## GaBNP [P-6m2, No. 187]
HSE06@PBE results
computed max. energy gap near E_F: 0.631 eV
computed gap between the highest occupied and lowest unoccupied levels: 0.631 eV

## Al8As7Sb [C2, No. 5]
BLYP results
computed max. energy gap near E_F: 1.602 eV
computed gap between the highest occupied and lowest unoccupied levels: 1.602 eV